Formula	Symmetry	Method	Remark	Highest zone-center phonon [cm-1]
hexagonal ordered Hg0.5Zn0.5S0.5Se0.5	P63mc	BEEF-vdW	without LO-TO splitting	303
tetragonal MnRb2H4	I4/mmm	GGA-PBEsol	not the ground state; without LO-TO splitting	1102
rhombohedral ScAuO2	R-3m	SevenNet-l3i5+D3(BJ) (machine-learned potential)	without LO-TO splitting	611
monoclinic C10H10Cl4N2Pt	C2/m	r2SCAN+D3(BJ)	without LO-TO splitting	3251
triclinic CH3N3O2Se	P-1	PET-OMat-S+D3(BJ) (machine-learned potential)	without LO-TO splitting	3113
Cu2TeI6	R-3	PET-MAD-S 1.6+D3(BJ) (machine-learned potential)	without LO-TO splitting	186
rhombohedral Ti4Ag	R-3m	GGA-PBEsol	without LO-TO splitting	249
SrYAuS3	Cmcm	r²SCAN	without LO-TO splitting	306
orthorhombic RbCs3OI2	Immm	AM05	without LO-TO splitting	215
Ru6CoNi	Pm-3	SevenNet-l3i5 (machine-learned potential)	without LO-TO splitting	300
monoclinic Zr5Sc	Cm	SevenNet-0 (machine-learned potential)	without LO-TO splitting	159
orthorhombic CuMnY2Si4	Amm2	PET-OMat-S (machine-learned potential)	without LO-TO splitting	414
orthorhombic AgPtLa2Mg4	Amm2	HSE	without LO-TO splitting	247
La2Co2Ge	R-3m	GGA-PBEsol	without LO-TO splitting	283
tetragonal In8CoLa2	P4/mmm	PET-OMat-S (machine-learned potential)	without LO-TO splitting	167
tetragonal Ir4FeLa2Ge3	P-4m2	PET-OMat-S (machine-learned potential)	not the ground state; without LO-TO splitting	260
Ta3Mo4	I4/mmm	PET-OMat-S (machine-learned potential)	without LO-TO splitting	262
rhombohedral ordered GaAs0.8Sb0.2	R-3m	PET-OMAD-S (machine-learned potential)	without LO-TO splitting	158
cubic Cu7Nb	Fm-3m	HSE	doubtful; without LO-TO splitting	252
orthorhombic Al2CoSr	Cmcm	MACE-MPA-0 (machine-learned potential)	without LO-TO splitting	311
monoclinic TaW2ZrC4	C2/m	MACE-MPA-0 (machine-learned potential)	without LO-TO splitting	626
rhombohedral ordered YAs0.5Sb0.5	R-3m	SevenNet-l3i5 (machine-learned potential)	without LO-TO splitting	159
cubic MoScBa2O6	Fm-3m	MACE-MPA-0 (machine-learned potential)	without LO-TO splitting	711
monoclinic CdCu2SiO2Te2	C2	SevenNet-0 (machine-learned potential)	without LO-TO splitting	860